First-principles data

Task: estimate the r2SCAN meta-GGA result for La₆O₁₂Pt [R3̄, no. 148].
Answer: cohesive energy per atom with spin-orbit coupling (SOC) 6.32 eV/atom